{"compound": "Sc₃RuIr₂Pb₃", "space_group": "P6̄2m", "method": "PET-OMAD-S (machine-learned potential)", "heat of formation [eV/atom]": -0.45}
{"compound": "Al₂S₃ (aluminium sulfide)", "space_group": "Cm", "method": "r2SCAN", "mean atomic volume [Å³ per atom]": 24.0}
{"compound": "CoNi₅", "space_group": "P2/m", "system": "biaxial ε∥ = +1%, (100) plane", "method": "SevenNet-l3i5 (machine-learned potential)", "energy difference ΔE with respect to the unstrained lattice [meV/atom]": 2.572, "average in-plane normal stress (+ tensile, − compressive) [GPa]": 3.780}
{"compound": "NpRu2Ge2", "space_group": "I4/mmm", "method": "r2SCAN+SOC", "theoretical energy band gap [eV]": 0.00}
{"compound": "In₄Ga₂Te₃Se₃", "space_group": "P3m1", "system": "pressurized to 4 GPa", "method": "LDA", "theoretical energy band gap [eV]": 0.24}
{"compound": "FeSb2O6", "space_group": "P-31m", "system": "P-31m order with 33% unlike pairs", "method": "r2SCAN", "ρ [g/cm3]": 6.002, "mean distance to the closest neighbouring atom [Å]": 1.991, "a [Å]": 5.182, "cell length c [Å]": 9.407}
{"compound": "Sc4SbTe4", "space_group": "C2/m", "system": "+2% uniaxial strain along [001], other dimensions held", "method": "r2SCAN", "theoretical energy band gap [eV]": 0.00}
{"compound": "Na₂ZnSiSe₄", "space_group": "I4̄", "system": "pressurized to 6 GPa", "method": "PBEsol", "mean atomic volume [Å³ per atom]": 21.1}
{"compound": "LaScOTe2", "space_group": "P4/nmm", "method": "r2SCAN", "reflectivity at 589 nm [%]": 34.13, "589 nm refractive index": 3.552, "extinction coefficient at 589 nm": 0.923, "193 nm refractive index": 1.863, "extinction coefficient at 193 nm": 1.632}
{"compound": "Fe₃NiSi₄", "space_group": "R3", "system": "pressurized to 2.5 GPa", "method": "GAM", "mean atomic volume [Å³ per atom]": 10.4}
{"compound": "MoReS₄", "system": "atomically thin sheet", "method": "r2SCAN", "b lattice parameter [Å]": 5.569, "mean distance to the closest neighbouring atom [Å]": 2.386}
{"compound": "AuSn₂Sb₃", "space_group": "Cm", "system": "ordered variant in Imm2", "method": "r2SCAN", "mean atomic volume [Å³ per atom]": 33.9}